Calculated properties

Mn adatom on a free-standing 1T-PtS$_{2}$ monolayer with a nearest-neighbour S divacancy across the layer, one vacancy in the top and one in the bottom face, where it lands by r2SCAN+rVV10 (remark: this method missed its lab check) -> vertical distance from the sheet midplane 1.41 Å
an O vacancy with added 2 H near the interface of amorphous Al2O3 on amorphous InGaZn4O7, 5.2 Å into the amorphous Al2O3 from interface 1 by HSE (remark: one site in one model; a nearby site is lower; a lower state of another sort isn't counted; includes a wider rearrangement of the stack; a lower structure may be missing; the passivant doesn't stay bonded at the defect; an unsure charge correction; not checked against measurements) -> H binding energy, positive when bound, referenced to 2 separate H_i 4.5 Å into a-Al$_{2}$O$_{3}$, E$_{F}$ at the VBM of a-InGaZn$_{4}$O$_{7}$ -1.40 eV, BE (positive if bound) vs. 2 separate interstitial H 4.5 Å into a-Al$_{2}$O$_{3}$, E$_{F}$ at the a-InGaZn$_{4}$O$_{7}$ gap centre -1.40 eV
clean CoSi$_{2}$(111) with the surface stacking sequence Si/Co/Si, surface Co atom (bonded to 7 Si, and to Br of the adsorbate; 0.5 Å below the adsorbate-free surface's top heavy atom) beside adsorbed atomic Br, coverage 0.91 per nm² by r2SCAN on r2SCAN+rVV10 geometries -> initial-state Bader charge of Co (no core hole) -0.79 e, Bader atomic charge q(Co) in the core-hole final state, hole charge counted -0.55 e
peracetic acid oxidation of the Si-H bond of Si(OH)$_{2}$F-H in water, 3 further explicit waters, etchant at 1 mol/L, multistep oxidation by ωB97M-V/SMD//B3LYP-D4 (remark: this method missed its lab check) -> electronic complexation energy (reactant complex minus separated reactants) -45.2 kJ/mol, E$_{el}$(TS1) − E$_{el}$(separated reactants) for Si–O bond formation with H transfer -8.5 kJ/mol, E$_{el}$(adduct intermediate) − E$_{el}$(separated reactants) -26.9 kJ/mol, product complex (PC) electronic energy relative to infinitely separated reactants -502.3 kJ/mol
amorphous oxide with a metal composition of In:Ga:Zn = 2:1:2, O atom (neighbours Zn at 2.00 Å (which has 4 O), Zn at 2.03 Å (4 O), In at 2.08 Å (4 O), In at 2.20 Å (5 O); 2.93 Å from the defect) at an O vacancy (charge 0; the missing O was bonded to 2 In and 2 Zn; nearest metals Zn at 1.8 Å, In at 1.9 Å, Zn at 2.2 Å, In at 2.5 Å and In at 2.9 Å) by HSE06 on r2SCAN geometries (remark: such values missed their lab check; a learned potential made the glass; it may ionize in a larger cell) -> ¹⁷O NMR quadrupolar coupling parameter C_Q -2.58 MHz, electric field gradient asymmetry parameter 0.85
InGaZnO$_{4}$ (amorphous, quench rate = 270 K/ps), In atom (neighbours O at 2.04, 2.09, 2.10, 2.18 and 2.26 Å; nearest metal In at 3.13 Å; 4.93 Å from the defect) at an O vacancy (charge +1; the missing O was bonded to 2 Ga and 1 Zn; nearest metals Ga at 1.8 Å, Ga at 2.0 Å, Zn at 2.5 Å, Zn at 3.1 Å and In at 3.3 Å) by r²SCAN (remark: a learned potential made the glass; this form is never the stable one in HSE06) -> site-projected s spin magnetisation (PAW sphere) 0.002 electrons, p contribution to the atom's net spin in its projector augmented-wave (PAW) sphere 0.002 electrons, local d spin magnetization in the PAW sphere 0.001 electrons
third transition state in the aqueous cleavage of the Si-N bond of Si(NH2)2F-NH2 (a cluster model of silicon nitride) by water, 3 further explicit waters, in pure water, associative path; at this point: Si-N breaks by B3LYP-D4/C-PCM -> d(Si–N) for the bond to the leaving group 2.543 Å, magnitude of the imaginary frequency ν‡ 107 1/cm
atomic O adsorbed on α-cristobalite SiO2(101) with 4.9 single silanols per nm², coverage 0.61 per nm² by RPBE-D3//r2SCAN+rVV10 (remark: the same calculation in r2SCAN+rVV10 missed its lab check; at best metastable, as a reacted form is lower in r2SCAN+rVV10; a bond of the surface opens) -> adsorption energy (negative if bound) -1.08 eV, adsorption energy relative to ½ O$_{2}$ 1.81 eV
aqueous species Bi(C$_{2}$H$_{3}$N$_{3}$)(OH)(H$_{2}$O)$_{6}$²⁺, dodecahedral, singlet, ligand bound by 1 ring N, protonated at ring N; ligand, in any protonation state: 1,2,4-triazole by B3LYP-D4/C-PCM with 12 explicit outer waters -> average distance between Bi and the coordinating ring N of the ligand 2.443 Å, d$_{avg}$(Bi–OH) 2.196 Å, mean Bi–O(water) bond distance 2.694 Å, number of H-bonds donated to outer-shell waters 14, total number of HBs accepted from the outer solvating waters 8
Cl-terminated Si(001)-(2×1) under −1.5% in-plane strain, reaction Ge (second layer) + Si (top layer) → Ge (top layer) + Si (second layer) (direct exchange between the top two layers; the two bonded atoms swap places directly, with no adatom or vacancy to help), 2.29 nm² cell by transition-state theory on rev-vdW-DF2//r2SCAN+rVV10 (remark: not checked against measurements) -> log10 k (k in s⁻¹) at 400 °C -10.0, log10 k (k in s⁻¹) at 600 °C -4.6, log10 k (k in s⁻¹) at 800 °C -1.2, log10 k (k in s⁻¹) at 1000 °C 1.1
hexagonal Ru (P6$_{3}$/mmc), suspended (0001)-oriented film, 1.07 nm in thickness,, 5 atomic layers, with 7.9 N atoms/nm² adsorbed in an ordered layer on the top face by r²SCAN -> N(E$_{F}$) per atom of the conductor 0.997 states/(eV atom)
Cu occupying a Ru site at the coincidence-site-lattice Σ9 (221)[1$\bar{1}$0] symmetric tilt boundary in CsCl-type RuAl, substituting on the most open Ru site, one solute atom per 0.80 nm² by r²SCAN (remark: not checked against measurements) -> ΔE$_{seg}$ from a substitutional site in bulk RuAl (negative = attractive) 0.44 eV
S on the Cu sublattice at the metastable structure of the Σ5 (310)[001] symmetric tilt boundary in θ-CuAl$_{2}$, most stable site, one solute atom per 0.91 nm² by r²SCAN -> solute-to-nearest-Al distance for the S solute 2.37 Å, Voronoi volume of the S solute 18.1 Å³
monoclinic hafnium zirconium oxide (HfZrO$_{4}$) (Pc), oxygen vacancy, polar orthorhombic phase, Hf and Zr in alternate (001) planes, charge +1, spin 1/2, on the O site with 1 Hf and 2 Zr at a mean 2.11 Å, about C1 symmetry, nucleus: Hf with 6 O at 2.03 to 2.18 Å, 3.92 Å from the atom with the most spin by DD-PBE0 on HSE06 geometries (remark: the isotropic part lacks core polarization) -> isotropic component of the ¹⁷⁷Hf hyperfine tensor 86.8 MHz, dipolar ¹⁷⁷Hf hyperfine coupling constant T (A∥ = a$_{iso}$ + 2T) 7.59 MHz
Ir on Ni's site in amorphous Ni50Zr50, mean over sites by r²SCAN (remark: a learned potential made the glass) -> Ir Bader charge -2.26 e, V$_{Bader}$(Ir) 25.9 Å³, magnetic moment per Ir atom 0.0 μ_B, distance from Ir to its nearest neighbor 2.62 Å
β-Si$_{3}$N$_{4}$(0001) functionalized with NH$_{2}$ at 6.0/nm² and NH at 6.0/nm², band of the Mo-N stretch of NH2 bonded to Mo (one mode per cell) at the reacting site after the step N-MoF5* + NH3 → N-MoF4(NH2)* + HF (earlier: MoF6 binds at N-H and loses F as HF; one surface proton had also moved), 1.5 nm² cell by GGA-PBEsol (remark: not checked against measurements; the product may have lower forms; less sure, as it couples to atoms that were held) -> IR intensity per cell with the field normal to the surface 42 km/mol
the aqueous equilibrium [CoF(H2O)5]²⁺ ⇌ [CoF(OH)(H2O)4]⁺ + H⁺ by ωB97M-V/SMD//B3LYP-D4 with 12 explicit outer waters (remark: this method missed its lab check; the method's mean absolute error on like measurements is 1.6 log units) -> pKa value at 25 °C 3.4, standard Gibbs free energy of reaction at 25 °C 19.3 kJ/mol
AlB2-type CaGa2 (P6/mmm), r2SCAN structure by r2SCAN + Boltzmann transport with a constant mean free path (remark: not checked against measurements; the lattice has imaginary phonons at 295 K in one or more functionals) -> orbital magnetoresistance with the field perpendicular to the current (three-axis average, field × mean free path = 100 T nm) 0.45 %, orbital magnetoresistance with the field perpendicular to the current (three-axis average, field × mean free path = 1000 T nm) 20 %, three-axis-averaged longitudinal orbital magnetoresistance at Bλ = 100 T·nm 0.10 %, three-axis-averaged longitudinal orbital magnetoresistance at Bλ = 1000 T·nm 5.1 %
bcc Mo Σ3 (111)[1$\bar{1}$0] symmetric tilt grain boundary containing Mn solute, one solute atom per 0.69 nm² by r²SCAN (remark: not checked against measurements) -> segregation energy to the free surface, referenced to a substitutional solute in bulk Mo, most favourable site on either fracture surface (negative favours segregation) -0.83 eV
extra Na atom in borosilicate glass with four B to 15 Si, Fermi level at mid-gap by r2SCAN+rVV10 on r2SCAN geometries (remark: not checked against measurements; the glass is a bond-switching model) -> thermodynamically stable charge state 1 e
anatase TiO$_{2}$:Be,H (1 Be replacing Ti, 2 interstitial H, 8-formula-unit cell), lowest arrangement found, stress-free, space group P1, the ideal anatase cell's axes a ≤ b by PBEsol on r2SCAN+rVV10 geometries (remark: not checked against measurements) -> mean Born effective charge Z*$_{aa}$ of O -3.01 e, mean Born charge of oxygen in the b direction -2.74 e, mean Z*$_{cc}$(O) -2.53 e, mean Born effective charge Z*$_{aa}$ of H 0.79 e, mean Born charge of hydrogen in the b direction 0.51 e, mean Z*$_{cc}$(H) 0.47 e
amorphous In-Zn oxide (In:Zn = 1:1), Zn atom (bonded to 4 O; 3.90 Å from the defect) at an O vacancy (charge +2; the missing O was bonded to 3 In; nearest metals In at 1.9 Å, In at 2.1 Å, In at 2.6 Å, Zn at 2.9 Å and Zn at 3.3 Å) by LAK on r2SCAN geometries (remark: such values missed their lab check; a learned potential made the glass) -> ⁶⁷Zn C_Q 10.1 MHz
bixbyite In2O3 (Ia-3), N on O's site next to a vacancy of O, charge +1 by r²SCAN (remark: such values missed their lab check) -> initial-state O 1s core-level binding energy shift relative to the pristine crystal for an atom 3.9 Å from the defect center 0.91 eV, initial-state O 1s core-level binding energy shift relative to the pristine crystal for an atom 4.2 Å from the defect center 0.16 eV, initial-state O 1s core-level binding energy shift relative to the pristine crystal for an atom 4.3 Å from the defect center 0.55 eV, initial-state O 1s core-level binding energy shift relative to the pristine crystal for an atom 4.4 Å from the defect center 0.52 eV, initial-state O 1s core-level binding energy shift relative to the pristine crystal for an atom 5.0 Å from the defect center 0.55 eV
gas-phase reaction CH3CH2CH2CH3 → 2 C2H5 by a collision-limit estimate on ωB97M-V//PBE0-D3(BJ) with Lindemann falloff (remark: not checked against measurements) -> log10 of the upper-bound rate coefficient in s⁻¹ (300 °C, 100 Pa N$_{2}$ buffer gas) -12.6
amorphous oxide with a metal composition of In:Ga:Zn = 2:1:1, In atom (bonded to 5 O; 2.25 Å from the defect) at an O vacancy (charge +2; the missing O was bonded to 2 In and 1 Ga; nearest metals In at 2.3 Å, Ga at 2.4 Å, In at 2.4 Å, In at 2.7 Å and Ga at 3.5 Å) by r²SCAN (remark: such values missed their lab check, which had only other elements; a learned potential made the glass; includes a lasting rearrangement of the glass) -> C_Q (e²qQ/h) of ¹¹⁵In 175 MHz, electric field gradient asymmetry parameter 0.89
sapphire (Al$_{2}$O$_{3}$), zirconium on the aluminum site, charge 0, spin 1/2, about C1 symmetry, nucleus: Al with 6 O at 1.80 to 2.00 Å, 3.25 Å from the atom with the most spin by r2SCAN on HSE06 geometries -> e²qQ/h of ²⁷Al -4.32 MHz, net unpaired spin inside the atomic Voronoi polyhedron 0.006 electrons
monoclinic (P21/c) ZrO2 with Y on 12.5% of the cation sites and compensating vacancies on 3.12% of the O sites, with the dopants clustered on neighbouring sites, stress-free, Zr28Y4O62 cell by DFT-LDA -> shortest axis of the pseudocubic unit cell 5.142 Å, intermediate pseudocubic lattice constant 5.184 Å, longest cell edge in the pseudocubic setting 5.284 Å
rutile phase of TiO$_{2}$, (101) film clamped to the lattice of WO2, space group P1, the ideal rutile cell's axes, single domain at 0 K and fixed strain by DFT-LDA (remark: the same calculation in r2SCAN+rVV10 missed its lab check; undoped rutile TiO2 comes out much too soft) -> effective dielectric constant perpendicular to the film plane over a ±1 MV/cm field range 113, electric-field-induced polarisation at 1 MV/cm along the stiffer of the two film-normal directions 9.87 μC/cm2, capacitive energy density at 1 MV/cm (E ⊥ film plane, stiffer bias direction) 4.94 J/cm³
aqueous [Ge(HO2)(OH)4]⁻, trigonal bipyramidal, singlet, ligand bound by 1 O, protonated at O; ligand, in any protonation state: peroxide by ωB97M-V/SMD//B3LYP-D4 with no outer waters -> Wiberg bond index between Ge and the ligand O atom 0.50, smallest Ge–O(hydroxide) Wiberg bond index (WBI) 0.62, largest Wiberg index between germanium and any coordinated OH⁻ 0.70
interstitial N$_{2}$ in amorphous In-Ga-O (In:Ga = 1:5), mean over sites beside voids, Fermi level at the conduction band minimum, against N2 gas by HSE06 (relaxed in HSE06) (remark: a learned potential made the glass; not checked against measurements; without dispersion) -> formation energy of the defect in the 0 charge state 1.36 eV
dimerized Si(100)-(2×1) slab with one Si–OH and one Si–H bond per dimer (all Si–OH on the same side of the row), band of the N-C stretch of CH3 bonded to N (mixed with the N-C stretch of CH2 bonded to C and N; skeletal bend at Hf bonded to three N and O; the higher in wavenumber of 2 such; 2 modes per cell) at the reacting site after the step O-H* + Hf(NEtMe)4 → O-Hf(NEtMe)3* + HNEtMe, 1.2 nm² cell by rev-vdW-DF2 (remark: the product may have lower forms) -> mean bond length ⟨r⟩ of the stretching bonds 1.456 Å
formation of the IrHF⁺/F⁻ ion pair in electron collisions with free IrHF$_{2}$ molecules by CCSD(T)//ωB97X-D3(BJ) (remark: not checked against measurements) -> 0 K thermochemical limit for the reaction 10.82 eV